DFT results

DFT-r2SCAN predicts that dichromium carbide in No. 70 (-3% biaxial strain in the (001) plane) has a calculated VBM–CBM gap of 0.00 eV. PET-OMat-S (machine-learned potential) gives TaCuTe₂ in No. 11 a GH of 42.67 GPa, a VRH Young's modulus of 106.4 GPa, a νH of 0.247, a polycrystalline longitudinal elastic wave velocity vl of 3.715 km/s, an aggregate shear-wave velocity VS of 2.154 km/s and an elastic-constant Debye temperature TD of 251.9 K. evGW0@r2SCAN gives ZnGeS₃ in No. 148 a calculated smallest valence-to-conduction band gap at the same k-point of 2.432 eV. DFT-PBEsol predicts that CuBGe₄N₄ in No. 215 has a conduction-band effective mass of 0.45 m0. PBEsol+DMFT predicts that Ta₂MoSiC₄ in No. 156 has a largest paramagnetic-state d-shell local moment at long times of 0.215 Bohr magnetons, a maximum short-time (τ = 0) d-shell moment of 1.760 Bohr magnetons and a quasiparticle mass enhancement of 1.092. DFT (LDA) predicts that Cr₃Co in No. 223 has a D(E) averaged from about 0.2 eV below to about 0.2 eV above EF of 1.690 states/eV per atom, a near-EF spin polarization of -2.60 % and a maximum local spin moment of 0.249 Bohr magnetons. TASK predicts that chromium sulfide chloride in No. 59 (+1% biaxial strain in the (001) plane) has a conduction-band effective mass of 0.49 m0. DFT-HSE06 predicts that Gd₆CoTe₂ in No. 189 (remark: doubtful) has a calculated VBM–CBM gap of 0.00 eV.